| compound | space group | functional | result |
|---|---|---|---|
| Li3V2F8 | P21/c | r2SCAN+U | mean Bader charge (Li) 0.92 e; mean Bader charge (V) 1.89 e; mean Bader charge (F) -0.82 e |
| LaZnGa2 | Cmcm | r²SCAN | mean Bader charge (La) 1.36 e; mean Bader charge (Zn) -0.27 e; mean Bader charge (Ga) -0.54 e |